First-principles data

Task: estimate the DD-PBE0 result for an O vacancy holding one H in amorphous Ga-Zn oxide (Ga:Zn = 1:5) (remark: a learned potential made the glass; not checked against measurements).
Answer: spread (1σ) over sites in the reaction energy per H of H2 gas filling the vacancy, with charge 0 empty and +1 filled and the Fermi energy at the CBM 0.28 eV and spread (1σ) over sites in the reaction energy per H of H2 gas filling the vacancy, with charge +2 empty and +1 filled and the Fermi energy at the CBM 0.52 eV

Task: estimate the r2SCAN+rVV10 result for the removal of one surface atom as Mo(g) on initially bare Mo(100), after adsorbing 15.2 N per nm² (0.79 nm² cell) (remark: not checked against measurements; a rebuilt layer, which a real surface needn't reach; an upper bound; r2SCAN+rVV10's magnetism here may be an artefact).
Answer: lowest removal energy found among the sites, with any ligands supplied by the surface 5.81 eV

Task: estimate the r2SCAN-D4//PBE0-D3(BJ) result for the gas-phase reaction PH2(NiPr2) → PH2(NHiPr) + propene (remark: not checked against measurements).
Answer: single-step barrier height in enthalpy at 298 K 261.6 kJ mol⁻¹

Task: estimate the a mean-field microkinetic model on optB88-vdW//rev-vdW-DF2 (worse than guessing on published processes) result for thermal ALD of Mo3Si on Si-terminated Mo3Si(110) from Mo(CO)6, then SiH2I2 (doses: 10 Pa for 2 s then 100 Pa for 10 s, with 5 s purges) (remark: this model missed its lab check; growth from the precursor alone may be false; the model has no sink for the precursor's carbon, so any that stays limits growth; no growth of Mo3Si; that may be false, as this functional puts deposition too far uphill).
Answer: net Mo GPC at 400 °C 0.044 atoms/nm² and net Si GPC at 400 °C 0.089 atoms/nm²

Task: estimate the r2SCAN + Boltzmann transport result for C15 ZrMo2 (remark: this method missed its lab check).
Answer: resistivity due to electron-phonon scattering at 295 K 12.9 μΩ cm, resistivity due to electron-phonon scattering at 373 K 16.6 μΩ cm and resistivity due to electron-phonon scattering at 673 K 31.1 μΩ cm

Task: estimate the scalar-relativistic ωB97M-V result for an isolated pair of neutral Rh and Lu atoms (lowest electronic state found, classical scattering by the repulsive part of the potential, by centre-of-mass energy) (remark: not checked against measurements).
Answer: momentum-transfer cross section at 100 eV 4.65 Å², momentum-transfer cross section at 300 eV 3.15 Å², momentum-transfer cross section at 1000 eV 1.89 Å² and momentum-transfer cross section at 3000 eV 1.07 Å²

Q: What does LAK on r2SCAN geometries give for an O atom (bonded to 1 In and 3 Zn; 3.72 Å from the defect) at an O vacancy (charge +2; the missing O was bonded to 1 Ga and 3 Zn; nearest metals Zn at 1.8 Å, Zn at 2.3 Å, Zn at 2.3 Å, Ga at 2.3 Å and Ga at 3.2 Å) in amorphous oxide with a metal composition of In:Ga:Zn = 1:1:4 (remark: such values missed their lab check; a learned potential made the glass; includes a lasting rearrangement of the glass)?
A: The C_Q (e²qQ/h) of ¹⁷O is 3.92 MHz.

Q: What does r2SCAN+rVV10 give for the reaction Ru(EtCp)2 → C14H17Ru* + H* (by C-H scission; Ru(EtCp)2 = bis(ethylcyclopentadienyl)ruthenium) at a full inhibitor layer of benzaldehyde (bound by benzaldehyde → C7H5O* + ½ H2; 2.5 per nm²), less one molecule per cell, on clean (0001) surface of ruthenium (1.57 nm² supercell) (remark: not checked against measurements)?
A: The ΔETS (vs. separated reactants) is -0.58 eV, the transition-state energy relative to the adsorbed state is 0.65 eV, the ΔE‡ shift of the TS level by the inhibitor (inhibited − uninhibited, best site on each) is 1.71 eV and the reaction energy to the adsorbed products, relative to the separated reactants is -1.14 eV.

Task: estimate the rev-vdW-DF2 on r2SCAN+rVV10 geometries result for one NH3 molecule in amorphous SiO2 of low density (at one cell's bottleneck, centred 2.79 Å from the nearest atom of the undisturbed glass, closest contact H to O 2.28 Å) (remark: not checked against measurements; the glass is a bond-switching model; what the saddle joins is unconfirmed; the top is approximate, as no saddle converged).
Answer: overall permeation barrier along the optimal minimum-energy path (MEP) through the glass, referenced to the isolated gas species -0.17 eV and migration energy Em (deepest site to the peak of the lowest-barrier path across the glass) 0.84 eV

Task: estimate the B2GP-PLYP-D3(BJ)//ωB97X-D3(BJ) result for the gas-phase dissociative ionization e⁻ + Al(tBu) → Al + tBu⁺ + 2 e⁻ (remark: not checked against measurements).
Answer: thermodynamic energy threshold E_thr at 0 K 9.15 eV

Task: estimate the B2GP-PLYP-D3(BJ)//ωB97X-D3(BJ) result for the electron-induced heterolytic cleavage AlCl2 → AlCl⁺ + Cl⁻ in the gas phase (remark: not checked against measurements).
Answer: thermodynamic energy threshold E_thr at 0 K 8.62 eV

Task: estimate the HSE06 + Boltzmann transport with a constant mean free path result for intermetallic LaNiZn [#189] (structure optimized with r2SCAN) (remark: the same calculation in r2SCAN missed its lab check).
Answer: apparent carrier conc. n_Hall at 295 K (from magnitude of avg. RH) 11.5 ×10²² cm⁻³ and μ_Hall/ℓ (T = 295 K, MFP ℓ in nm) 0.345 cm²/Vs

Q: What does HSE06-D3(BJ) on r2SCAN+rVV10 geometries give for AbA-BcB-AbA-BcB-AbA-stacked 5-layer MoSe2 (site letters run upward through the stack, cations lowercase and anions uppercase) (remark: not checked against measurements)?
A: The electrostatic potential difference (vacuum above minus vacuum below) is 0.0 mV and the out-of-plane polarization P_2D (positive upward) is 0.000 pC/m.

Task: estimate the HSE06 ΔSCF on r2SCAN+rVV10 geometries result for a Cl atom (in Cl3Hf; bonded to Hf; one of 2 alike) of the adsorbed product of the step O-H* + HfCl4 → O-HfCl3* + HCl on amorphous InGaZnO4 with 6.9 OH per nm² (coverage 0.86 per nm²) (remark: its lab check passed, but had no case like this; one small patch, and a learned potential made the glass; the surface is metastable, as it has a lower form; the product may have lower forms).
Answer: chlorine 2p3/2 ionisation energy referred to the adsorbate-free surface's vacuum level after calibration against a single measured line 204.06 eV

Q: What does DFT (r2SCAN) give for the silicon-carbon pair (Si_Hf–C_O) in monoclinic hafnium(IV) oxide (charge-state-specific ground-state geometry) (remark: not checked against measurements)?
A: The relaxation volume (charge state +2, electron reservoir at the VBM) is -2.4 Å³, the charge-state +2 relaxation volume, Fermi level pinned to the conduction band edge is -0.7 Å³, the change in formation energy per unit tensile biaxial strain in the (001) plane for charge state +2 with the Fermi level at the valence band maximum is -57 meV/% and the formation energy change per unit tensile strain under [100] uniaxial stress, q = +2, EF at the valence band maximum is -45 meV/%.

Task: estimate the DFT (PBEsol) result for wurtzite AlN with In on 16.7% of the cation sites and Y on 16.7% of the cation sites (stress-free, one quasi-random Al32In8Y8N48 cell) (remark: not checked against measurements).
Answer: lattice constant a 3.293 Å and c 5.209 Å

Q: What does harmonic transition-state theory on optB88-vdW//rev-vdW-DF2 give for the step in which adsorbed CH2CHC(O)CHCHC and adsorbed O react to give adsorbed CH2CHC(O)CHCC and adsorbed OH on Rh(211) (remark: the same calculation in rev-vdW-DF2 missed its lab check on barriers)?
A: The log10(kf/s⁻¹) at 200 °C, per site at unit coverages is -0.3, the log10(kf/s⁻¹) at 300 °C, per site at unit coverages is 2.1, the log10(kf/s⁻¹) at 400 °C, per site at unit coverages is 3.7 and the log10 kb (s⁻¹ per site, unit coverages) at 300 °C is 2.1.

Q: What does r2SCAN + T-matrix and Boltzmann transport give for gold replacing gallium (Au_Ga) in β-gallium sesquioxide [#12] (octahedrally coordinated Ga site, charge state +2, 1×10²⁰ defects per cm³, excluding scattering by free carriers, lattice constants a > c > b) (remark: this method missed its lab check on dopants that give free carriers; the defect's scattering is probably a little low)?
A: The a-axis phonon thermal conductivity at 300 K is 12.2 W/(m K), the κph (∥ b, T = 300 K) is 19.1 W/(m K) and the κ_lat normal to the ab plane at 300 K is 15.7 W/(m K).

Task: estimate the DFT (r2SCAN) result for an ordered alloy with silicon at a site fraction x = 1/8 on the gallium sublattice of gallium monoarsenide (GaAs) [#216] (electrically neutral F-43m cell of Ga7SiAs8, tensile test along [111], fully relaxed apart from the imposed strain).
Answer: transverse strain perpendicular to the loading direction and to [1-10] at 1% tensile strain -0.3 %, transverse strain perpendicular to the loading direction and to [1-10] at 2.5% tensile strain -0.6 %, transverse strain perpendicular to the loading direction and to [1-10] at 5% tensile strain -1.1 %, transverse strain perpendicular to the loading direction and to [1-10] at 7.5% tensile strain -1.5 %, transverse strain perpendicular to the loading direction and to [1-10] at 10% tensile strain -1.8 % and transverse strain perpendicular to the loading direction and to [1-10] at 12.5% tensile strain -2.0 %

Q: What does RPBE//rev-vdW-DF2 give for an adlayer of OH on Si-terminated IrSi(011) (axes b < a < c) (1.57 nm² cell) (remark: not checked against measurements; the surface itself rearranges)?
A: The average formation energy per adsorbate at a coverage of 10.2 nm⁻², relative to gas-phase H2O and H2 is -0.32 eV.

Task: estimate the transition-state theory on PBE0-D3(BJ) result for the gas-phase reaction Ti(C5Me5)(OiPr)3 → Ti(C5Me5)H(OiPr)2 + Me2CO (remark: not checked against measurements).
Answer: log10 k∞ (s⁻¹) at 200 °C -10.8, log10 k∞ (s⁻¹) at 300 °C -6.6 and log10 k∞ (s⁻¹) at 400 °C -3.6

Task: estimate the HSE06-D3(BJ)//r2SCAN+rVV10 result for the reaction Ga(NMe2)2* + F* → Ga vacancy + GaF(NMe2)2(g) at a top Ga atom (originally bonded to 5 F) on GaF3(01-12) slab at its fivefold-coordinated site (2.01 nm² surface cell) (remark: not checked against measurements; a state may be metastable).
Answer: ΔE_des of the etch product 4.13 eV

Task: estimate the transition-state theory on r2SCAN+rVV10 result for the reaction Si-H* + InMe3 → Si-InMe2* + CH4 (ligand exchange on a hydrogen-ended surface) on silicon (100)-(2×1) surface, dimer dangling bonds each saturated by one H (1.18 nm² surface cell) (remark: not checked against measurements).
Answer: log10 of the gas-surface reaction rate in s⁻¹ per free site at a reactant gas pressure of 1 Torr and 100 °C -7.9, log10 of the gas-surface reaction rate in s⁻¹ per free site at a reactant gas pressure of 1 Torr and 200 °C -6.2, log10 of the gas-surface reaction rate in s⁻¹ per free site at a reactant gas pressure of 1 Torr and 300 °C -5.1, log10 of the gas-surface reaction rate in s⁻¹ per free site at a reactant gas pressure of 1 Torr and 400 °C -4.3, log10 k_ads→TS (k in s⁻¹) at 100 °C -1.3 and log10 k_ads→TS (k in s⁻¹) at 200 °C 1.6

Q: What does DFT (r2SCAN) give for an H atom (neighbours Ga at 1.65 Å (which has 3 O), Zn at 1.85 Å (4 O); nearest O at 2.84 and 2.85 Å) at an O vacancy holding one H (charge +1; as H on metal; the missing O was bonded to 2 Ga and 1 Zn; nearest metals Ga at 1.8 Å, Zn at 1.9 Å, Zn at 2.5 Å, Ga at 3.2 Å and Zn at 3.6 Å) in amorphous gallium zinc oxide with an atomic Ga:Zn ratio of 1:2 (remark: such values missed their lab check, which had only other elements; a learned potential made the glass; includes a lasting rearrangement of the glass)?
A: The nuclear quadrupole coupling constant C_Q of ²H is 0.056 MHz and the quadrupole asymmetry parameter η is 0.40.

Q: What does HSE06 on r2SCAN geometries give for an In atom (with a share of the trapped electrons; neighbours O at 2.07, 2.11 and 2.13 Å; nearest metal In at 3.17 Å; 3.86 Å from the defect) at an O vacancy holding one H (charge -1; as H on metal; the missing O was bonded to 3 In; nearest metals In at 2.1 Å, In at 2.1 Å, In at 3.1 Å, In at 3.6 Å and Ga at 3.7 Å) in amorphous oxide with a metal composition of In:Ga:Zn = 10:1:1 (remark: such values missed their lab check, which had only other elements; a learned potential made the glass; it may ionize in a larger cell; metals trap two of the electrons, and in HSE06 such forms are almost never as stable as charge +1; includes a lasting rearrangement of the glass)?
A: The C_Q (e²qQ/h) of ¹¹⁵In is 191 MHz and the quadrupole asymmetry parameter η is 0.55.

Task: estimate the r2SCAN+rVV10 result for a free-standing (111) film of 10 cation layers cut from polar orthorhombic (Pca21) ZrO2 (polar axis c, bare) (remark: this method missed its lab check).
Answer: percentage change from bulk in the separation of cation layers 1 and 2 (labelled from the positively polarised face) -0.5 %, percentage change from bulk in the separation of cation layers 2 and 3 (labelled from the positively polarised face) 0.8 %, percentage change from bulk in the separation of cation layers 3 and 4 (labelled from the positively polarised face) 0.7 %, percentage change from bulk in the separation of cation layers 4 and 5 (labelled from the positively polarised face) 0.7 %, percentage change from bulk in the separation of cation layers 5 and 6 (labelled from the positively polarised face) 0.7 % and percentage change from bulk in the separation of cation layers 6 and 7 (labelled from the positively polarised face) 0.8 %

Q: What does scalar-relativistic MP2 give for an isolated neutral Sr–Rh atom pair (head-on impact, CM-frame energies, lowest electronic state obtained) (remark: not checked against measurements)?
A: The turning-point distance for a collision energy of 30 eV is 1.358 Å, the turning-point distance for a collision energy of 100 eV is 1.124 Å, the turning-point distance for a collision energy of 300 eV is 0.906 Å, the turning-point distance for a collision energy of 1000 eV is 0.665 Å and the turning-point distance for a collision energy of 3000 eV is 0.472 Å.

Task: estimate the ωB97M-V/SMD//B3LYP-D4 result for the reaction of the F⁻ anion with the silicon nitride model compound Si(NHSiH3)2F-NHSiH3 to break the Si–N bond under aqueous conditions (plus 3 explicit H2O, etchant conc. 1 M, proceeding associatively) (remark: this method missed its lab check; ωB97M-V's Si-N barriers are far below those from measured etch rates).
Answer: Gibbs free energy barrier at 25 °C (largest rise from the reactants or any preceding minimum) 76.5 kJ mol⁻¹, log10 k (Eyring, per bond, k in s⁻¹, 25 °C, 1 M etchant) -0.6 and per-bond log_10(k_TST/L mol⁻¹ s⁻¹) at 25 °C in the dilute limit -0.6

Q: What does r2SCAN ΔSCF on r2SCAN+rVV10 geometries give for a C atom (in C6H18HfN3; bonded to 3 H and N; one of 6 alike) of the adsorbed product of the step Hf(NMe2)4 → Hf(NMe2)3* + NMe2* on pristine aluminum (111) substrate (at a coverage of 0.91/nm²) (remark: its lab check passed, but had no case like this; the product may have lower forms; the hole is probably overscreened in this small cell; a charge-transfer final state, so the main line may lie higher)?
A: The C 1s core-electron binding energy (CEBE) from EF on a scale anchored to one measured line is 286.24 eV.

Task: estimate the scalar-relativistic Hartree-Fock result for an isolated neutral Ti–Au atom pair (lowest electronic state found, relative to the separated-atom limit) (remark: not checked against measurements).
Answer: energy relative to the separated atoms at R = 0.3 Å 9752.1 eV, energy relative to the separated atoms at R = 0.35 Å 6530.6 eV, energy relative to the separated atoms at R = 0.4 Å 4475.2 eV, energy relative to the separated atoms at R = 0.45 Å 3149.0 eV, energy relative to the separated atoms at R = 0.5 Å 2280.8 eV and energy relative to the separated atoms at R = 0.6 Å 1270.4 eV

Q: What does PBE0-D3(BJ)//ωB97X-D3(BJ) give for the gas-phase dissociation MoCp(CO)(NO) → Mo(CO)(NO) + Cp (remark: not checked against measurements; the double hybrid and the other functionals disagree; a ground state's spin is unsure)?
A: The 0 K bond dissociation energy is 4.42 eV.

Task: estimate the r2SCAN+rVV10 result for wurtzite-type GaN with yttrium substituted on 8.33% of the cation sites ((0001)-oriented film at -1% biaxial strain, single Ga44Y4N48 special quasirandom structure) (remark: this method missed its lab check).
Answer: optical dielectric constant normal to the c-axis 5.52 and electronic dielectric constant along [0001] 5.73